Computed values

Calculations on an N atom (bonded to 2 C and Zr, and to In of the surface) of intact adsorbed Zr(NMe2)4 on bare non-crystalline InGaZnO$_4$ (coverage = 0.86/nm2) with r²SCAN on r²SCAN+rVV10 geometries (remark: one small patch, and a learned potential made the glass; partly dissociated, with a bond stretched by over 18%) yield a Bader effective charge of nitrogen in the ground state of -1.27 e, a N Bader charge (core-hole state, incl. hole charge) of -1.20 e and an increase in the adsorbate's Bader electron population with the core hole (an overestimate of the charge transfer) of 0.27.
With r²SCAN on r²SCAN+rVV10 geometries, we obtain for an N atom (in C2H8NOSi; bonded to 2 C and Si) of the adsorbed product of the step O-SiH(NMe2)2* + H2O → O-SiH(NMe2)(OH)* + HNMe2 (earlier: SiH(NMe2)3 binds at O-H and loses NMe2 as HNMe2) on α-cristobalite SiO$_2$(101) surface with 4.9 single silanol groups per nm² (coverage = 0.61/nm2) (remark: the product may have lower forms) a Bader effective charge of nitrogen in the ground state of -1.56 e, a N Bader charge (core-hole state, incl. hole charge) of -1.33 e and an increase in the adsorbate's Bader electron population with the core hole (an overestimate of the charge transfer) of 0.08.
With r²SCAN on r²SCAN+rVV10 geometries, we obtain for an N atom (in C6H18N3Ti; bonded to 2 C and Ti) of the adsorbed product of the step Ti(NMe2)4 → Ti(NMe2)3* + NMe2* on bare Mo(110) (coverage 0.89 per nm²) (remark: the product may have lower forms) a Bader effective charge of nitrogen in the ground state of -1.26 e.
Calculations on a surface N atom (bonded to 3 Si; 2.8 Å below the surface's top heavy atom; one of 12 alike) of (0001) face of beta-Si$_3$N$_4$ bearing 6.0 OH and 6.0 NH species per square nanometre with r²SCAN on r²SCAN+rVV10 geometries (remark: the surface is metastable, as it has a lower form) yield a Bader effective charge of nitrogen in the ground state of -2.32 e, a N Bader charge (core-hole state, incl. hole charge) of -1.72 e and a max–min spread in initial-state N 1s chemical shifts among like atoms of 0.10 eV.
Calculations on an N atom (in C6H18N3Sn; bonded to 2 C and Sn, and to Zn of the surface; one of 2 alike) of the adsorbed product of the step O-H* + Sn(NMe2)4 → O-Sn(NMe2)3* + HNMe2 on (0001)-oriented wurtzite-phase ZnO, surface-hydroxylated to 5.6 bridging OH groups/nm² (coverage = 0.92/nm2) with r²SCAN on r²SCAN+rVV10 geometries (remark: the slab has an unscreened polarization field; the product may have lower forms) yield a Bader effective charge of nitrogen in the ground state of -1.19 e, a N Bader charge (core-hole state, incl. hole charge) of -1.17 e, an increase in the adsorbate's Bader electron population with the core hole (an overestimate of the charge transfer) of 0.27 and a max–min spread in initial-state N 1s chemical shifts among like atoms of 0.28 eV.
With r²SCAN, we obtain for the V_Au–N complex in AuAl$_2$ [Fm-3m, cubic] (N coordinated by 4 Al) a N Bader charge of -2.46 e and a V$_{Bader}$(N) of 19.4 Å^3.
Calculations on a surface N atom (bonded to 3 Ga, and to Hf of the adsorbate; level with the adsorbate-free surface's top heavy atom) beside the adsorbed product of the step Hf(NMe2)4 → Hf(NMe2)3* + NMe2* on bare GaN (10-10) substrate (coverage = 1.01/nm2) with r²SCAN on r²SCAN+rVV10 geometries (remark: the product may have lower forms) yield a Bader effective charge of nitrogen in the ground state of -1.63 e and a N Bader charge (core-hole state, incl. hole charge) of -1.35 e.
Calculations on an N atom (bonded to H and 2 C, and to Si of the surface) of intact adsorbed HNMe2 on clean (100) surface of silicon with p(2×2) ordering of buckled dimers (coverage = 0.85/nm2) with r²SCAN on r²SCAN+rVV10 geometries yield a Bader effective charge of nitrogen in the ground state of -1.38 e, a N Bader charge (core-hole state, incl. hole charge) of -1.31 e and an increase in the adsorbate's Bader electron population with the core hole (an overestimate of the charge transfer) of 0.26.
Calculations on an N atom (bonded to 2 H and C, and to Al of the surface) of intact adsorbed BuNH2 on amorphous Al2O3 with 7.2 OH per nm² (coverage 0.90 per nm²) with r²SCAN on r²SCAN+rVV10 geometries (remark: one small patch, and a learned potential made the glass; the surface is metastable, as it has a lower form) yield a Bader effective charge of nitrogen in the ground state of -1.27 e, a N Bader charge (core-hole state, incl. hole charge) of -1.29 e and an increase in the adsorbate's Bader electron population with the core hole (an overestimate of the charge transfer) of 0.12.
With r²SCAN, we obtain for the hydrogen-vacancy pair ($\mathrm{H_{i}}$–$\mathrm{Va_{O}}$) in sinoite (Si$_2$N$_2$O) (charge -1, atom: N with 3 Si at 1.69 to 2.02 Å, 2.6 Å from the defect) a ground-state partial charge on nitrogen from Bader analysis of -2.26 e and a change in N Bader charge relative to the perfect crystal of 0.05 e.
With r²SCAN on r²SCAN+rVV10 geometries, we obtain for an N atom (bonded to 3 C, and to Hf of the surface) of intact adsorbed NMe3 on amorphous HfO2 with 6.7 OH per nm² (coverage 0.84 per nm²) (remark: one small patch, and a learned potential made the glass) a Bader effective charge of nitrogen in the ground state of -1.16 e, a N Bader charge (core-hole state, incl. hole charge) of -1.15 e and an increase in the adsorbate's Bader electron population with the core hole (an overestimate of the charge transfer) of 0.14.
Calculations on an N atom (in C6H18HfN3; bonded to 2 C and Hf, and to Ru of the surface; one of 2 alike) of the adsorbed product of the step Hf(NMe2)4 → Hf(NMe2)3* + NMe2* on bare Ru(0001) (coverage 0.99 per nm²) with r²SCAN on r²SCAN+rVV10 geometries (remark: the product may have lower forms) yield a Bader effective charge of nitrogen in the ground state of -1.24 e, a N Bader charge (core-hole state, incl. hole charge) of -1.20 e and an increase in the adsorbate's Bader electron population with the core hole (an overestimate of the charge transfer) of 0.68.
With r²SCAN on r²SCAN+rVV10 geometries, we obtain for an N atom (bonded to 2 H, and to 2 Ru of the surface) of intact adsorbed NH2 on bare RuAl (110) substrate (coverage = 1.00/nm2) a Bader effective charge of nitrogen in the ground state of -1.17 e, a N Bader charge (core-hole state, incl. hole charge) of -1.27 e and an increase in the adsorbate's Bader electron population with the core hole (an overestimate of the charge transfer) of 0.60.
With r²SCAN (VASP), we obtain for N_As at the (111) intrinsic stacking fault in InAs [F-43m, cubic] (charge state 0) a net atomic charge of N from Bader analysis, site nearest the fault plane of -1.3 e, a closest nitrogen–indium contact at the position nearest the plane of the fault of 2.275 Å, a N off-site displacement (site nearest the fault plane) of 0.00 Å, a QTAIM charge of N at a site remote from the fault of -1.3 e, a distance from N to its nearest In neighbor in the bulk-like region far from the fault of 2.276 Å and a N off-site displacement (far from the fault plane) of 0.00 Å.
With r²SCAN on r²SCAN+rVV10 geometries, we obtain for an N atom (bonded to O and Co, and to Ni and Al of the surface) of intact adsorbed Co(CO)3(NO) on bare NiAl (110) substrate (coverage = 1.08/nm2) a Bader effective charge of nitrogen in the ground state of -0.80 e, a N Bader charge (core-hole state, incl. hole charge) of -0.84 e and an increase in the adsorbate's Bader electron population with the core hole (an overestimate of the charge transfer) of 0.86.
With r²SCAN, we obtain for a substitutional mercury impurity at the aluminum site in wurtzite AlN [P6$_3$mc, hexagonal] (charge -1, atom: N with 3 Al at 1.83 to 1.84 Å and 1 Hg at 2.22 Å, 2.2 Å from the defect) a ground-state partial charge on nitrogen from Bader analysis of -2.13 e and a change in N Bader charge relative to the perfect crystal of 0.27 e.